Computed values

| crystal | symmetry | system | functional | result |
|---|---|---|---|---|
| SnSi2N4 | Cc | point defect C_N (site 2 of 4), substituted fraction x = 1/16 | HSE06 | substitution energy 2.9 eV |
| Hf-Ti-Nb-Sn compound HfTiNbSn | P4mm | (110)-oriented surface, 7.4 Å thick | r2SCAN+SOC | density of states within about 0.2 eV of the Fermi level 0.901 states/eV per atom |
| Ca-La-Ni compound Ca2LaNi | P4mm | (110)-oriented surface, 5.0 Å thick | r2SCAN | work function 2.7 eV |
| Pt6Al7InSi (platinum aluminum indium silicide) | P1 | - | PBEsol | bulk modulus 164 GPa |